{"compound": "Hf2GaN", "space_group": "R-3m", "system": "(10-11) surface, ending in half a plane of Ga over Hf", "method": "DFT-r2SCAN", "average surface stress (fxx + fyy)/2 (positive in tension) [N/m]": 1.8}
{"compound": "V₄SiC₂(130) surface", "space_group": "Cmcm", "system": "outermost layer Si, subsurface V", "method": "DFT-r2SCAN", "average surface stress (fxx + fyy)/2 (positive in tension) [N/m]": 3.5}
{"compound": "BaMn2Bi2", "space_group": "I4/mmm", "system": "(101) surface, ending in Bi over Mn", "method": "r2SCAN+rVV10", "average surface stress (fxx + fyy)/2 (positive in tension) [N/m]": 0.0}
{"compound": "Na₂GeTeO₆(0001) surface", "space_group": "P-31c", "system": "outermost layer Na, subsurface 3 O", "method": "DFT-r2SCAN", "average surface stress (fxx + fyy)/2 (positive in tension) [N/m]": -0.8}
{"compound": "SrVO3", "space_group": "P21/m", "system": "(11-1) surface, ending in O over 2 O", "method": "r2SCAN+U", "average surface stress (fxx + fyy)/2 (positive in tension) [N/m]": 0.2}
{"compound": "Sr₅InGe₂(001) surface", "space_group": "I4/mcm", "system": "outermost layer a half-occupied layer of In, subsurface 2 Sr", "method": "DFT-r2SCAN", "average surface stress (fxx + fyy)/2 (positive in tension) [N/m]": -0.2}
{"compound": "WMo3", "space_group": "C2/m", "system": "(001) surface, ending in Mo over Mo, Mo, W, Mo, W, Mo, Mo, Mo, Mo and W", "method": "DFT-r2SCAN", "average surface stress (fxx + fyy)/2 (positive in tension) [N/m]": 3.2}
{"compound": "SrIrIn₅(100) surface", "space_group": "P4/mmm", "system": "outermost layer a half-occupied layer of In, subsurface SrIrIn₂", "method": "DFT-r2SCAN", "average surface stress (fxx + fyy)/2 (positive in tension) [N/m]": 0.9}
{"compound": "SmCuS2", "space_group": "P21/c", "system": "(001) surface, ending in half a plane of S over Cu", "method": "DFT-r2SCAN", "remark": "4f levels left out", "average surface stress (fxx + fyy)/2 (positive in tension) [N/m]": -0.5}
{"compound": "MnCoGa(110) surface", "space_group": "I4mm", "system": "outermost layer MnCoGa, subsurface MnCoGa", "method": "DFT-r2SCAN", "average surface stress (fxx + fyy)/2 (positive in tension) [N/m]": 2.7}
{"compound": "MnFe₃(10-10) surface", "space_group": "P6₃/mmc", "system": "outermost layer MnFe, subsurface 2 Fe", "method": "DFT-r2SCAN", "average surface stress (fxx + fyy)/2 (positive in tension) [N/m]": 2.0}
{"compound": "PbNb₃S₆(0001) surface", "space_group": "P6₃/mcm", "system": "outermost layer a half-occupied layer of Pb, subsurface 3 S", "method": "DFT-r2SCAN", "average surface stress (fxx + fyy)/2 (positive in tension) [N/m]": -0.1}
{"compound": "Ba3Cu2As4", "space_group": "C2/m", "system": "(100) surface, ending in half a plane of Ba over As", "method": "r2SCAN+rVV10", "average surface stress (fxx + fyy)/2 (positive in tension) [N/m]": 0.7}
{"compound": "Ba2Zn", "space_group": "I4/mmm", "system": "(101) surface, ending in Ba over Zn", "method": "r2SCAN+rVV10", "average surface stress (fxx + fyy)/2 (positive in tension) [N/m]": -0.1}
{"compound": "Ba₂GeP₂(11-1) surface", "space_group": "P2₁/c", "system": "outermost layer P, subsurface Ba", "method": "r2SCAN+rVV10", "average surface stress (fxx + fyy)/2 (positive in tension) [N/m]": 0.5}
{"compound": "AgNi(SO₄)₂(10-14) surface", "space_group": "R-3", "system": "outermost layer O, subsurface O and O", "method": "DFT-r2SCAN", "average surface stress (fxx + fyy)/2 (positive in tension) [N/m]": 0.0}
{"compound": "L10 PdZn", "space_group": "P4/mmm", "system": "(100) surface, ending in half a plane of Zn over Pd", "method": "DFT-r2SCAN", "average surface stress (fxx + fyy)/2 (positive in tension) [N/m]": 1.9}
{"compound": "A15 Ta₃Sb(211) surface", "system": "outermost layer Ta, subsurface TaSb", "method": "DFT-r2SCAN", "average surface stress (fxx + fyy)/2 (positive in tension) [N/m]": 1.9}
{"compound": "KU₂Se₆(001) surface", "space_group": "Immm", "system": "outermost layer a half-occupied layer of K, subsurface 2 Se", "method": "r2SCAN+rVV10", "average surface stress (fxx + fyy)/2 (positive in tension) [N/m]": -0.1}
{"compound": "chalcopyrite CdSnAs₂(001) surface", "system": "outermost layer a half-occupied layer of As, subsurface CdSn", "method": "r2SCAN+rVV10", "average surface stress (fxx + fyy)/2 (positive in tension) [N/m]": 1.0}
{"compound": "CuAuGa₂O₄(11-20) surface", "space_group": "P-6m2", "system": "outermost layer CuAuGa₂O₄, subsurface CuAuGa₂O₄", "method": "DFT-r2SCAN", "average surface stress (fxx + fyy)/2 (positive in tension) [N/m]": 1.1}
{"compound": "C3H6KO7P", "space_group": "P212121", "system": "(001) surface, ending in H over half a plane of H, O (out of CO), H, C (out of CO), half a plane of H and CP", "method": "r2SCAN+rVV10", "average surface stress (fxx + fyy)/2 (positive in tension) [N/m]": 0.2}
{"compound": "Ti₂S₃(10-10) surface", "space_group": "R-3", "system": "outermost layer Ti₂S₃, subsurface Ti₂S₃", "method": "DFT-r2SCAN", "average surface stress (fxx + fyy)/2 (positive in tension) [N/m]": -0.6}
{"compound": "Mn2Ge", "space_group": "P63/mmc", "system": "(11-20) surface, ending in Mn2Ge over Mn2Ge", "method": "DFT-r2SCAN", "average surface stress (fxx + fyy)/2 (positive in tension) [N/m]": 2.1}
{"compound": "K2MoO4", "space_group": "C2/m", "system": "(100) surface, ending in K over O, 2 O, K and MoO", "method": "DFT-r2SCAN", "average surface stress (fxx + fyy)/2 (positive in tension) [N/m]": 0.1}
{"compound": "BaW2TeO9", "space_group": "P21", "system": "(001) surface, ending in Ba over O", "method": "DFT-r2SCAN", "average surface stress (fxx + fyy)/2 (positive in tension) [N/m]": 0.3}
{"compound": "AlCrTaO₆(110) surface", "space_group": "P4₂nm", "system": "outermost layer 3 O, subsurface Al₂Cr₂Ta₂O₆", "method": "DFT-r2SCAN", "average surface stress (fxx + fyy)/2 (positive in tension) [N/m]": 1.4}
{"compound": "Rh₅Al₆(100) surface", "space_group": "Immm", "system": "outermost layer Rh₅Al₆, subsurface Rh₅Al₆", "method": "DFT-r2SCAN", "average surface stress (fxx + fyy)/2 (positive in tension) [N/m]": 2.1}
{"compound": "ScMnRh₂(111) surface", "space_group": "P4/mmm", "system": "outermost layer ScMnRh₂, subsurface ScMnRh₂", "method": "DFT-r2SCAN", "average surface stress (fxx + fyy)/2 (positive in tension) [N/m]": 1.5}
{"compound": "Ca8In3", "space_group": "P-1", "system": "(100) surface, ending in Ca over Ca and Ca2In2", "method": "DFT-r2SCAN", "average surface stress (fxx + fyy)/2 (positive in tension) [N/m]": 0.3}
{"compound": "AgTiF₆(10-1) surface", "space_group": "P-1", "system": "outermost layer a half-occupied layer of Ag, subsurface F", "method": "DFT-r2SCAN", "average surface stress (fxx + fyy)/2 (positive in tension) [N/m]": -0.4}
{"compound": "Y₅Sb₃(10-11) surface", "space_group": "P6₃/mcm", "system": "outermost layer a half-occupied layer of Y, subsurface Sb", "method": "r2SCAN+rVV10", "average surface stress (fxx + fyy)/2 (positive in tension) [N/m]": 1.1}